First-principles data

Crystal & Symmetry & Theory & Average Bader volume per Pd atom [Å3] & Average Bader volume per Ga atom [Å3] & Average Bader volume per Al atom [Å3] \\
\hline
Pd$_2$GaAl$_8$ & C2/m, no. 12 & r2SCAN meta-GGA & 29.4 & 22.2 & 11.4 \\